a CuNaAs(11-20) slab (P63/mmc) (6.1-Å-thick slab) was studied in GGA-PBE, where its surface energy γ equals 0.77 J/m2.
Within DFT-LDA, a freestanding sheet of ordered GaTe0.5Se0.5 (R3m) (layer number N = 1) (remark: doubtful) is found to have a valence band maximum below the vacuum level of 5.21 eV.
Within r2SCAN meta-GGA, a freestanding sheet of vanadium disulfide (VS2) (R-3m) (2-layer slab) is found to have an electron work function of 5.61 eV.
Within GGA-PBEsol, a D022-Ga3Ti(100) slab (9.5-Å-thick slab) is found to have an electronic density of states near the Fermi level (within about 0.2 eV) of 0.735 states/eV per atom.
Within GGA-PBEsol, Te on the S site in chalcopyrite copper indium sulfide (sublattice concentration 1/16) is found to have an energy of substitution of 0.90 eV.
Sr on the K site (site 3 of 3) in ordered KCl0.6Br0.4 (R-3m) (20% Sr substitution) was studied in WC (remark: doubtful), where its total magnetic moment per cell equals 0.222 Bohr magnetons and its maximum local spin moment equals 0.174 Bohr magnetons.
A neutral Fe-on-Ni antisite (next to 4 Fe, 4 Ni and 4 Zn) in ZnNi3Fe2 (Pmmm) (supercell of 36 atoms) was studied in r²SCAN+rVV10, where its electronic density of states near the Fermi level (within about 0.4 eV) equals 0.623 states/eV per atom, its spin polarization near the Fermi level equals -53.66 %, its total magnetic moment per cell equals 45.35 Bohr magnetons and its maximum local spin moment equals 2.909 Bohr magnetons.
Within GGA-PBEsol, a neutral Ga-on-Al antisite in AlGaAsSb (P3m1) (supercell of 36 atoms) is found to have a mean outward relaxation of the nearest neighbours around the defect of 0.004 Å and a largest displacement of a host atom of 0.019 Å.
Within GGA-PBEsol, a neutral Si interstitial in diamond cubic silicon (supercell of 32 atoms) is found to have a total magnetic moment per cell of 0.019 Bohr magnetons and a maximum local spin moment of 0.001 Bohr magnetons.
In2Al2AsSb3 (Amm2) was studied in PBE+D3(BJ), where its frequency of the highest optical mode at Γ in the computed cell equals 327.8 cm-1.
Within MACE-MPA-0 (machine-learned potential), a Hf2MgN3I(110) slab (P4/mmm) (9.0-Å-thick slab) is found to have a surface energy γ of 0.56 J/m2.
A neutral monovacancy (site 2 of 2) in carbon (C) (C2/m) (36-atom supercell, referenced to the pure elements) was studied in rev-vdW-DF2, where its defect formation energy equals 7.80 eV.
Within GGA-PBEsol, Sc on the La site in RuLaSr2O6 (R-3) (sublattice concentration 1/4) (remark: not the ground state) is found to have a unit cell dimension a of 5.844 Å, a c of 14.09 Å, a ⟨d⟩ from the doped site to its 6 NNs of 2.119 Å and a ΔV/V (per-atom volumes) of -4.301 %.
Within GGA-PBE, a neutral Si-on-Ge antisite (site 2 of 4) in GeSi2 (P3m1) (48-atom cell, Ge-rich growth conditions) is found to have a defect formation energy of -0.11 eV.
Within GGA-PBEsol, Sb on the Pb site in PbSn2Si (P21/m) (sublattice concentration 1/8) (remark: doubtful) is found to have an energy of substitution of -0.22 eV.
Within PBE+D3(BJ), a Ga2NP(11-20) slab (P3m1) (7.0-Å-thick slab) is found to have a CBM depth below vacuum of 4.12 eV.